Calculated properties

r2SCAN with HSE06 band edges run on Ag2TeS3 (Cc), interstitial S finished: (+2/+1) defect level above the top of the valence band = 0.19 eV, (+2/+1) defect level below the bottom of the conduction band = 2.09 eV, (+1/0) defect level above the top of the valence band = 0.77 eV, (+1/0) defect level below the bottom of the conduction band = 1.50 eV, (0/-1) defect level above the top of the valence band = 1.53 eV, (0/-1) defect level below the bottom of the conduction band = 0.74 eV
hybrid DFT (HSE06) run on BaTiO3 (barium titanium oxide) (#20), Ti vacancy, site 8c at 0.02 0.33 0.85 finished: (+2/+1) defect level above the top of the valence band = 0.60 eV, (+2/+1) defect level below the bottom of the conduction band = 3.00 eV, (+1/0) defect level above the top of the valence band = 0.63 eV, (+1/0) defect level below the bottom of the conduction band = 2.97 eV, (0/-2) defect level above the top of the valence band = 1.15 eV, (0/-2) defect level below the bottom of the conduction band = 2.46 eV
r2SCAN+rVV10 with HSE06 band edges run on ordered Mg0.5Zn0.5Se (#115), native Se interstitial (remark: further charges may be stable) finished: (+2/+1) defect level above the top of the valence band = 0.04 eV, (+2/+1) defect level below the bottom of the conduction band = 2.90 eV, (+1/0) defect level above the top of the valence band = 0.30 eV, (+1/0) defect level below the bottom of the conduction band = 2.64 eV, (0/-2) defect level above the top of the valence band = 2.82 eV, (0/-2) defect level below the bottom of the conduction band = 0.12 eV
r2SCAN with HSE06 band edges run on ZnInGaO4 (zinc indium gallium oxide) (#160), substitutional Bi on the In site (remark: further charges may be stable) finished: (+2/+1) defect level above the top of the valence band = 1.42 eV, (+2/+1) defect level below the bottom of the conduction band = 1.59 eV, (+1/0) defect level above the top of the valence band = 1.63 eV, (+1/0) defect level below the bottom of the conduction band = 1.38 eV
r2SCAN+rVV10 with HSE06 band edges run on Cu2HgSnTe2Se2 (#5), Cu vacancy finished: (0/-1) defect level above the top of the valence band = 0.04 eV, (0/-1) defect level below the bottom of the conduction band = 0.33 eV
hybrid DFT (HSE06) run on Cu2InAlTe4 (copper indium aluminum telluride) (#82), substitutional Fe on the Cu site, site 2c at 0 0.5 0.25 finished: (+1/0) defect level above the top of the valence band = 0.78 eV, (+1/0) defect level below the bottom of the conduction band = 0.77 eV
hybrid DFT (HSE06) run on rutile HfO2, native Hf interstitial (remark: further charges may be stable) finished: (+4/+3) defect level above the top of the valence band = 3.89 eV, (+4/+3) defect level below the bottom of the conduction band = 1.75 eV, (+3/+2) defect level above the top of the valence band = 4.00 eV, (+3/+2) defect level below the bottom of the conduction band = 1.64 eV, (+2/+1) defect level above the top of the valence band = 4.74 eV, (+2/+1) defect level below the bottom of the conduction band = 0.90 eV
hybrid DFT (HSE06) run on AgGaSiS4 (#82), substitutional Sr on the Ag site (remark: further charges may be stable) finished: (+1/-1) defect level above the top of the valence band = 2.98 eV, (+1/-1) defect level below the bottom of the conduction band = 0.58 eV, (-1/-3) defect level above the top of the valence band = 3.28 eV, (-1/-3) defect level below the bottom of the conduction band = 0.28 eV
hybrid DFT (HSE06) run on La3AlO6 (lanthanum aluminum oxide) (#36), substitutional Mg on the La site, site 8b at 0.19 0.39 0.04 (remark: further charges may be stable) finished: (+1/-1) defect level above the top of the valence band = 1.48 eV, (+1/-1) defect level below the bottom of the conduction band = 4.32 eV
DFT (r2SCAN) run on 2H-MoS2, defect pair of a Mo vacancy and substitutional O on the S site finished: (0/-1) defect level above the top of the valence band = -0.03 eV, (-1/-2) defect level above the top of the valence band = 0.49 eV
DD-RSH-CAM run on HgGa4P4Se (R3m), Se vacancy (remark: further charges may be stable) finished: (+2/0) defect level above the top of the valence band = 0.15 eV, (+2/0) defect level below the bottom of the conduction band = 1.60 eV, (0/-2) defect level above the top of the valence band = 1.18 eV, (0/-2) defect level below the bottom of the conduction band = 0.57 eV
PBE0 run on beta-Si3N4 (P63/m), B on Si's site next to P on Si's site finished: (+1/0) defect level above the top of the valence band = 0.68 eV, (0/-2) defect level above the top of the valence band = 4.81 eV
r2SCAN with HSE06 band edges run on spinel ZnGa2O4 (#227), substitutional F on the O site finished: (+1/0) defect level above the top of the valence band = 4.37 eV, (+1/0) defect level below the bottom of the conduction band = 0.03 eV
r2SCAN+rVV10 with HSE06 band edges run on HgCd7Te8 (F-43m), N on Te's site, site 16e at 0.38 0.38 0.38 finished: (0/-1) defect level above the top of the valence band = 0.06 eV, (0/-1) defect level below the bottom of the conduction band = 1.22 eV
r2SCAN+rVV10 with HSE06 band edges run on AsP5 (Cm), P vacancy, site 2a at 0.04 0 0.49 finished: (0/-1) defect level above the top of the valence band = 0.05 eV, (0/-1) defect level below the bottom of the conduction band = 0.72 eV
r2SCAN+rVV10 with HSE06 band edges run on Sr3TeS2 (Immm), La on Sr's site, site 4i at 0 0 0.32 finished: (+1/0) defect level above the top of the valence band = 2.56 eV, (+1/0) defect level below the bottom of the conduction band = 0.08 eV
DD-RSH-CAM run on SrAl2Sb2O7 (#155), substitutional N on the O site, site 18f at -0.0 0.61 0.07 finished: (+1/0) defect level above the top of the valence band = 0.54 eV, (+1/0) defect level below the bottom of the conduction band = 5.14 eV, (0/-1) defect level above the top of the valence band = 3.22 eV, (0/-1) defect level below the bottom of the conduction band = 2.47 eV
hybrid DFT (HSE06) run on cinnabar-type HgSe, Hg vacancy finished: (+2/0) defect level above the top of the valence band = 0.67 eV, (+2/0) defect level below the bottom of the conduction band = 0.76 eV, (0/-2) defect level above the top of the valence band = 0.69 eV, (0/-2) defect level below the bottom of the conduction band = 0.73 eV
r2SCAN with HSE06 band edges run on 3R-CuInO2, substitutional Mg on the In site finished: (0/-1) defect level above the top of the valence band = 0.14 eV, (0/-1) defect level below the bottom of the conduction band = 1.55 eV
r2SCAN+rVV10 with HSE06 band edges run on HfSe3 (P21/m), interstitial H finished: (+1/0) defect level above the top of the valence band = 0.56 eV, (+1/0) defect level below the bottom of the conduction band = 0.38 eV
r2SCAN with HSE06 band edges run on K2MgH4 (I4/mmm), Na on K's site finished: (+2/0) defect level above the top of the valence band = 1.08 eV, (+2/0) defect level below the bottom of the conduction band = 3.43 eV, (0/-1) defect level above the top of the valence band = 4.47 eV, (0/-1) defect level below the bottom of the conduction band = 0.04 eV
hybrid DFT (HSE06) run on Mg3HgSe4 (P-43m), Mg vacancy finished: (+4/+3) defect level above the top of the valence band = 0.13 eV, (+4/+3) defect level below the bottom of the conduction band = 2.20 eV, (+3/+2) defect level above the top of the valence band = 0.15 eV, (+3/+2) defect level below the bottom of the conduction band = 2.18 eV, (+2/0) defect level above the top of the valence band = 0.72 eV, (+2/0) defect level below the bottom of the conduction band = 1.61 eV
hybrid DFT (HSE06) run on chalcopyrite-type ZnSnP2, substitutional O on the P site finished: (+1/-1) defect level above the top of the valence band = 1.02 eV, (+1/-1) defect level below the bottom of the conduction band = 0.65 eV
hybrid DFT (HSE06) run on pyroxene CaZnGe2O6, Zn vacancy finished: (+2/+1) defect level above the top of the valence band = 1.09 eV, (+2/+1) defect level below the bottom of the conduction band = 3.41 eV
r2SCAN+rVV10 with HSE06 band edges run on rock-salt SrSe, substitutional Na on the Sr site (remark: further charges may be stable) finished: (0/-1) defect level above the top of the valence band = 0.39 eV, (0/-1) defect level below the bottom of the conduction band = 2.67 eV
r2SCAN+rVV10 with HSE06 band edges run on K3Ag3As2 (potassium silver arsenide) (#166), native K interstitial finished: (+1/0) defect level above the top of the valence band = 1.61 eV, (+1/0) defect level below the bottom of the conduction band = 0.03 eV
DD-RSH-CAM run on K2SnS6O21 (#147), O vacancy, site 6g at 0.18 0.75 0.47 (remark: further charges may be stable) finished: (+1/0) defect level above the top of the valence band = 3.07 eV, (+1/0) defect level below the bottom of the conduction band = 6.28 eV
hybrid DFT (HSE06) run on ZnAlAsS (#160), substitutional Si on the Al site finished: (+1/0) defect level above the top of the valence band = 2.24 eV, (+1/0) defect level below the bottom of the conduction band = 0.03 eV
r2SCAN with HSE06 band edges run on Cs4Mg3H10 (cesium magnesium hydride) (#64), substitutional K on the Cs site, site 8f at 0 0.05 0.36 finished: (+2/0) defect level above the top of the valence band = 1.25 eV, (+2/0) defect level below the bottom of the conduction band = 3.02 eV
hybrid DFT (HSE06) run on KCuS (potassium copper sulfide) (#62), interstitial H atom finished: (+1/0) defect level above the top of the valence band = 1.22 eV, (+1/0) defect level below the bottom of the conduction band = 1.72 eV, (0/-1) defect level above the top of the valence band = 1.75 eV, (0/-1) defect level below the bottom of the conduction band = 1.19 eV
r2SCAN with HSE06 band edges run on Cu2ZnSnS4 (I-42m), Sn vacancy finished: (-1/-2) defect level above the top of the valence band = 1.13 eV, (-1/-2) defect level below the bottom of the conduction band = 0.03 eV
hybrid DFT (HSE06) run on Ba3Al2F12 (barium aluminum fluoride) (#58), substitutional O on the F site, site 4f at 0 0.5 0.37 finished: (+1/0) defect level above the top of the valence band = 0.59 eV, (+1/0) defect level below the bottom of the conduction band = 8.62 eV, (0/-1) defect level above the top of the valence band = 3.16 eV, (0/-1) defect level below the bottom of the conduction band = 6.06 eV